{"formula": "cubic La2C", "sg": "Fd-3m", "xc": "r²SCAN", "nearest neighbours (La–C) [Å]": 2.65}
{"formula": "orthorhombic InLa3Se2", "sg": "Immm", "xc": "r2SCAN+rVV10", "nearest neighbours (La–Se) [Å]": 3.05, "nearest neighbours (La–In) [Å]": 3.13}
{"formula": "Y3Mg4S8", "sg": "C2/m", "xc": "r²SCAN", "nearest neighbours (Mg–S) [Å]": 2.59, "nearest neighbours (Y–S) [Å]": 2.69}
{"formula": "tetragonal Pt15PdFe4", "sg": "P4/mmm", "xc": "r²SCAN", "nearest neighbours (Fe–Pt) [Å]": 2.69, "nearest neighbours (Pt–Pt) [Å]": 2.72, "nearest neighbours (Pd–Pt) [Å]": 2.76}
{"formula": "tetragonal Mn12Nd", "sg": "I-4m2", "xc": "r²SCAN", "nearest neighbours (Mn–Mn) [Å]": 2.53, "nearest neighbours (Nd–Mn) [Å]": 3.19}
{"formula": "SrRhPuO6", "sg": "P-31c", "xc": "r²SCAN", "nearest neighbours (Rh–O) [Å]": 2.02, "nearest neighbours (Pu–O) [Å]": 2.03, "nearest neighbours (Sr–O) [Å]": 2.50}
{"formula": "monoclinic Ir3Te4Se2", "sg": "C2/m", "xc": "r²SCAN", "nearest neighbours (Ir–Se) [Å]": 2.54, "nearest neighbours (Ir–Te) [Å]": 2.59}
{"formula": "Hg3BrF", "sg": "Imm2", "xc": "r2SCAN+rVV10", "nearest neighbours (Hg–F) [Å]": 2.38, "nearest neighbours (Hg–Hg) [Å]": 2.62, "nearest neighbours (Hg–Br) [Å]": 2.93}
{"formula": "monoclinic NiFeGe", "sg": "P2_1/m", "xc": "r²SCAN", "nearest neighbours (Ni–Ge) [Å]": 2.37, "nearest neighbours (Fe–Ge) [Å]": 2.48}
{"formula": "cubic AgIrLa4", "sg": "F-43m", "xc": "r²SCAN", "nearest neighbours (La–Ir) [Å]": 2.92, "nearest neighbours (Ag–Ag) [Å]": 3.17, "nearest neighbours (La–Ag) [Å]": 3.44}
{"formula": "Sc2InPuO8", "sg": "Cmmm", "xc": "r2SCAN+U", "nearest neighbours (Pu–O) [Å]": 1.97, "nearest neighbours (Sc–O) [Å]": 2.02, "nearest neighbours (In–O) [Å]": 2.06}
{"formula": "monoclinic UBi2Rb2Se6", "sg": "C2/m", "xc": "r2SCAN+rVV10", "nearest neighbours (U–Se) [Å]": 2.84, "nearest neighbours (Bi–Se) [Å]": 2.93, "nearest neighbours (Rb–Se) [Å]": 3.43}
{"formula": "monoclinic Co3CaAs2", "sg": "C2/m", "xc": "r²SCAN", "nearest neighbours (Co–As) [Å]": 2.32, "nearest neighbours (Co–Co) [Å]": 2.40, "nearest neighbours (Ca–As) [Å]": 2.99}
{"formula": "orthorhombic TbPS", "sg": "Pnma", "xc": "r²SCAN", "nearest neighbours (P–P) [Å]": 2.24, "nearest neighbours (Tb–S) [Å]": 2.75}
{"formula": "rhombohedral Ni6Ca2SiP", "sg": "R-3m", "xc": "r²SCAN", "nearest neighbours (Ni–P) [Å]": 2.16, "nearest neighbours (Ni–Si) [Å]": 2.27, "nearest neighbours (Ca–Ni) [Å]": 2.94}
{"formula": "rhombohedral IrNi2Sc4", "sg": "R-3m", "xc": "r²SCAN", "nearest neighbours (Sc–Ni) [Å]": 2.68, "nearest neighbours (Sc–Ir) [Å]": 2.75}
{"formula": "orthorhombic AlAuMoTi", "sg": "Pmmm", "xc": "r²SCAN", "nearest neighbours (Au–Al) [Å]": 2.67, "nearest neighbours (Ti–Mo) [Å]": 2.67}
{"formula": "trigonal CoLa2Sr", "sg": "P-3m1", "xc": "r²SCAN", "nearest neighbours (La–Co) [Å]": 2.78, "nearest neighbours (Sr–Sr) [Å]": 4.13}
{"formula": "Mn3Ti3S8", "sg": "R-3m", "xc": "r²SCAN", "nearest neighbours (Mn–S) [Å]": 2.35, "nearest neighbours (Ti–S) [Å]": 2.46}
{"formula": "orthorhombic RuMgLa2", "sg": "Cmcm", "xc": "r2SCAN+rVV10", "nearest neighbours (Mg–Ru) [Å]": 2.72, "nearest neighbours (La–Ru) [Å]": 2.77}
{"formula": "hexagonal ZnNiTi", "sg": "P-62m", "xc": "r²SCAN", "nearest neighbours (Ni–Zn) [Å]": 2.43, "nearest neighbours (Ti–Ni) [Å]": 2.59}
{"formula": "monoclinic TiPdSe2", "sg": "C2/m", "xc": "r2SCAN+rVV10", "nearest neighbours (Pd–Se) [Å]": 2.45, "nearest neighbours (Ti–Se) [Å]": 2.48}
{"formula": "Zn(IO3)(OH)", "sg": "Cc", "xc": "r2SCAN+rVV10", "nearest neighbours (H–O) [Å]": 0.97, "nearest neighbours (I–O) [Å]": 1.79, "nearest neighbours (Zn–O) [Å]": 1.94}
{"formula": "hexagonal RhNi6Cr", "sg": "P-6m2", "xc": "r²SCAN", "nearest neighbours (Ni–Ni) [Å]": 2.45, "nearest neighbours (Cr–Ni) [Å]": 2.53, "nearest neighbours (Ni–Rh) [Å]": 2.53}
{"formula": "YPaS4", "sg": "C2/m", "xc": "r2SCAN+rVV10", "nearest neighbours (Pa–S) [Å]": 2.60, "nearest neighbours (Y–S) [Å]": 2.73}
{"formula": "hexagonal CoTa", "sg": "P6_3/mmc", "xc": "r²SCAN", "nearest neighbours (Co–Co) [Å]": 2.33, "nearest neighbours (Ta–Co) [Å]": 2.47}
{"formula": "orthorhombic YSmS2Br2", "sg": "Pmm2", "xc": "r2SCAN+rVV10", "nearest neighbours (Y–S) [Å]": 2.74, "nearest neighbours (Sm–S) [Å]": 2.75, "nearest neighbours (Y–Br) [Å]": 2.82, "nearest neighbours (Sm–Br) [Å]": 2.86}
{"formula": "triclinic C14H12BrNO", "sg": "P-1", "xc": "r2SCAN+rVV10", "nearest neighbours (H–N) [Å]": 1.01, "nearest neighbours (C–H) [Å]": 1.08, "nearest neighbours (C–O) [Å]": 1.23, "nearest neighbours (C–N) [Å]": 1.36, "nearest neighbours (C–C) [Å]": 1.38, "nearest neighbours (C–Br) [Å]": 1.90}
{"formula": "C7H12ClO6P", "sg": "P-1", "xc": "r2SCAN+rVV10", "nearest neighbours (H–O) [Å]": 0.97, "nearest neighbours (C–H) [Å]": 1.08, "nearest neighbours (C–O) [Å]": 1.22, "nearest neighbours (C–C) [Å]": 1.38, "nearest neighbours (P–O) [Å]": 1.50, "nearest neighbours (C–Cl) [Å]": 1.79}
{"formula": "CaNi3Cu2", "sg": "P6/mmm", "xc": "r²SCAN", "nearest neighbours (Ni–Cu) [Å]": 2.43, "nearest neighbours (Ca–Cu) [Å]": 2.84}
{"formula": "monoclinic Au2Cu5Pd4", "sg": "C2/m", "xc": "r²SCAN", "nearest neighbours (Pd–Cu) [Å]": 2.63, "nearest neighbours (Cu–Cu) [Å]": 2.64, "nearest neighbours (Cu–Au) [Å]": 2.66}
{"formula": "triclinic C36H42O2", "sg": "P-1", "xc": "r2SCAN+rVV10", "nearest neighbours (C–H) [Å]": 1.08, "nearest neighbours (C–C) [Å]": 1.38, "nearest neighbours (C–O) [Å]": 1.38}